Calculations on a (111)-oriented fluorite-type CoSi2 surface (slab: large) with RPBE yield a DFT-RPBE adsorption energy E_ads of H of -0.38 eV, a DFT-RPBE adsorption energy E_ads of S of -0.71 eV and a hydrogen adsorption energy minus sulfur adsorption energy calculated with the RPBE functional of 0.33 eV.